Computed values

single Si vacancy in the near-interface region of SiO2 on (110)-oriented Si, Δz = 8.6 Å into Si from interface 1, site with coordination 4 (all Si) / hybrid DFT (HSE06) (remark: one site in one model; this method missed its lab check) / energy level above the valence band of silicon for a vertical change of charge state from 0 to -1: 0.98 eV / Franck-Condon shift in the final state of the 0 → -1 charge transition: 0.22 eV / energy level above the valence band of silicon for a vertical change of charge state from -1 to 0: 0.54 eV / Franck-Condon shift in the final state of the -1 → 0 charge transition: 0.21 eV / ΔQ (0/-1): 3.8 amu^½ Å
single Si vacancy in the near-interface region of Si3N4 on (001)-oriented Si, Δz = 9.3 Å into Si from interface 2, site with coordination 4 (all Si) / hybrid DFT (HSE06) (remark: one site in one model; a nearby site is lower; a lower state of another sort isn't counted; this method missed its lab check) / energy level above the valence band of silicon for a vertical change of charge state from +2 to +1: 0.10 eV / Franck-Condon shift in the final state of the +2 → +1 charge transition: 0.09 eV / energy level above the valence band of silicon for a vertical change of charge state from +1 to +2: -0.11 eV / Franck-Condon shift in the final state of the +1 → +2 charge transition: 0.12 eV / ΔQ (+2/+1): 1.7 amu^½ Å
vacant O site near the junction of HfO2 with the (001) surface of Si, in a-HfO2 at a distance of 0.3 Å from interface 1, where the upper Si(001) surface meets HfO2, position coordinated to 1 Hf and 2 Si / hybrid DFT (HSE06) (remark: one site in one model; a metastable level; a lower structure may be missing; this method missed its lab check; includes rebonding) / energy level above the valence band of silicon for a vertical change of charge state from +2 to +1: 0.53 eV / Franck-Condon shift in the final state of the +2 → +1 charge transition: 0.41 eV / ΔQ (+2/+1): 4.9 amu^½ Å
vacant N site near the junction of Si4O5N2 with the (001) surface of Si, at a depth of 2.1 Å in amorphous Si4O5N2 from interface 1, 3-fold coordinated by Si / hybrid DFT (HSE06) (remark: one site in one model; the defect moves or rebonds away from this site; includes a wider rearrangement of the stack; not converged with the cell's size; this method missed its lab check; includes rebonding) / energy level above the valence band of silicon for a vertical change of charge state from -1 to 0: 0.13 eV / Franck-Condon shift in the final state of the -1 → 0 charge transition: 0.82 eV / ΔQ (0/-1): 5.0 amu^½ Å
interstitial H near the interfaces of the Hf0.5Zr0.5O2/SiO2/Si(001) structure, Δz = 6.5 Å into Si from interface 1 (top (001) face, Si against SiO2), 2 Si bonded in the +1 state, 1 Si in the -1 state / hybrid DFT (HSE06) (remark: one site in one model; a metastable level; this method missed its lab check; includes rebonding) / energy level above the valence band of silicon for a vertical change of charge state from -1 to 0: 0.32 eV / Franck-Condon shift in the final state of the -1 → 0 charge transition: 0.36 eV / ΔQ (0/-1): 5.0 amu^½ Å
near-interface dangling-bond defect on a Si atom bonded to two other Si atoms and one O, in Al-doped HfO2/SiO2 on (001) silicon, top interface SiO2/Si(001), no. 1, 0.6 Å on the Si side / hybrid DFT (HSE06) (remark: one site in one model; this method failed its lab check) / energy level above the valence band of silicon for a vertical change of charge state from +1 to 0: 0.79 eV / Franck-Condon shift in the final state of the +1 → 0 charge transition: 0.49 eV / energy level above the valence band of silicon for a vertical change of charge state from 0 to +1: -0.24 eV / Franck-Condon shift in the final state of the 0 → +1 charge transition: 0.54 eV / ΔQ (+1/0): 3.2 amu^½ Å
vacant N site near the junction of Si2N2O with the (001) surface of Si, Δz = 0.4 Å into Si from interface 2, site with coordination 3 (all Si) / hybrid DFT (HSE06) (remark: one site in one model; one charge is only metastable; this method missed its lab check; includes rebonding) / energy level above the valence band of silicon for a vertical change of charge state from 0 to +1: 0.01 eV / Franck-Condon shift in the final state of the 0 → +1 charge transition: 1.42 eV / ΔQ (+1/0): 6.6 amu^½ Å
O vacancy near the interface of a ZrO2 and SiO2 bilayer on Si(001), ZrO2 outermost, SiO2 side of interface 1 between the upper Si(001) surface and amorphous SiO2, depth 2.2 Å, site coordinated to 2 Si / hybrid DFT (HSE06) (remark: one site in one model; one charge is only metastable; not converged with the cell's size; this method missed its lab check; includes rebonding) / energy level above the valence band of silicon for a vertical change of charge state from +1 to 0: 1.45 eV / Franck-Condon shift in the final state of the +1 → 0 charge transition: 2.40 eV / ΔQ (+1/0): 16.9 amu^½ Å